With optB86b-vdW, we obtain for Bi2TeI (R-3m, rhombohedral) a mass density of 7.46 g/cc, a formation energy ΔEcp relative to the most competing phases of 8 meV atom⁻¹ and a Fermi-level density of states of 0.02 per eV per atom.
Calculations on AgP8I (P2_1/m, monoclinic) with r2SCAN meta-GGA yield a mass density of 3.30 g/cc, a formation energy ΔEcp relative to the most competing phases of 16 meV atom⁻¹ and a cohesive energy of 3.18 eV atom⁻¹.
Calculations on KZn2ScTe4 (P-3m1, trigonal) with r2SCAN meta-GGA yield a mass density of 4.89 g/cc, a formation energy ΔEcp relative to the most competing phases of 33 meV atom⁻¹ and a cohesive energy of 3.11 eV atom⁻¹.
Calculations on RbVCl6 (R-3, rhombohedral) with r2SCAN+rVV10 yield a mass density of 2.91 g/cc, a formation energy ΔEcp relative to the most competing phases of 22 meV atom⁻¹ and a cohesive energy of 3.27 eV atom⁻¹.
With r2SCAN+rVV10, we obtain for CsCaHCl2 (P4/mmm, tetragonal) a mass density of 3.03 g/cc, a formation energy ΔEcp relative to the most competing phases of 50 meV atom⁻¹ and a cohesive energy of 3.57 eV atom⁻¹.
With r2SCAN meta-GGA, we obtain for AlHS2 (Pna2_1, orthorhombic) a mass density of 1.97 g/cc and a cohesive energy of 3.77 eV atom⁻¹.
With r2SCAN meta-GGA, we obtain for HfTiMo (Cmcm, orthorhombic) a mass density of 9.91 g/cc, a formation energy ΔEcp relative to the most competing phases of 57 meV atom⁻¹, a cohesive energy of 5.59 eV atom⁻¹ and a Fermi-level density of states of 1.05 per eV per atom.
With r2SCAN meta-GGA, we obtain for KTi3TaO9 (Pmn21) a mass density of 4.67 g/cc, a formation energy ΔEcp relative to the most competing phases of 8 meV atom⁻¹ and a cohesive energy of 6.64 eV atom⁻¹.
Calculations on RhSBr (Pmmn, orthorhombic) with r2SCAN+rVV10 yield a mass density of 5.46 g/cc, a formation energy ΔEcp relative to the most competing phases of 27 meV atom⁻¹ and a cohesive energy of 4.04 eV atom⁻¹.
Calculations on NaYO2 (sodium yttrium oxide) (R-3m, rhombohedral) with r2SCAN meta-GGA yield a mass density of 4.34 g/cc, a formation energy ΔEcp relative to the most competing phases of 10 meV atom⁻¹ and a cohesive energy of 5.76 eV atom⁻¹.
Calculations on Cs2AgP3O9 (R3, rhombohedral) with r2SCAN+rVV10 yield a mass density of 3.21 g/cc and a cohesive energy of 4.91 eV atom⁻¹.
With r2SCAN meta-GGA, we obtain for SnGe2O5 (P-1, triclinic) a mass density of 6.09 g/cc, a formation energy ΔEcp relative to the most competing phases of 117 meV atom⁻¹ and a cohesive energy of 4.76 eV atom⁻¹.
Calculations on AgPoI (P4/nmm, tetragonal) with r2SCAN+rVV10 yield a mass density of 6.71 g/cc, a formation energy ΔEcp relative to the most competing phases of 111 meV atom⁻¹, a cohesive energy of 2.43 eV atom⁻¹ and a Fermi-level density of states of 0.25 per eV per atom.
With r2SCAN meta-GGA, we obtain for CoSi (cobalt monosilicide) (P-62m, hexagonal) a mass density of 5.89 g/cc, a formation energy ΔEcp relative to the most competing phases of 158 meV atom⁻¹, a cohesive energy of 5.02 eV atom⁻¹ and a Fermi-level density of states of 0.24 per eV per atom. When CoSi (B20, P213) is measured, the density is 6.5 g/cm³.
With r2SCAN meta-GGA, we obtain for Pr3Ga5O12 (Pmc2_1, orthorhombic) a mass density of 7.07 g/cc and a formation energy ΔEcp relative to the most competing phases of 98 meV atom⁻¹. Experiment gives Pr3Ga5O12 (garnet, Ia-3d) a density of 6.4 g/cm³.
With r2SCAN meta-GGA, we obtain for Ba2Sr2Tl (I4/mmm, tetragonal) a mass density of 4.21 g/cc, a cohesive energy of 2.17 eV atom⁻¹ and a Fermi-level density of states of 0.87 per eV per atom.